Calculations on a Br atom (bonded to 3 Ru of the surface; one of 2 alike) of reacted Br2 (split into 2 × Br (on Ru)) on Ru(0001), with a quarter layer of O in hcp hollows (2×2) (coverage 0.99 per nm²) with r2SCAN on r2SCAN+rVV10 geometries (remark: other products may be lower) yield a Bader charge on Br in the ground state of -0.30 e, a Q_Bader of Br (final state, incl. core-hole charge) of 0.07 e, a gain in QTAIM electron population of the adsorbate due to the core hole (exaggerates the charge transfer) of 0.66 and a spread of initial-state Br 3d5/2 binding-energy shifts over like sites (maximum minus minimum) of 0.20 eV.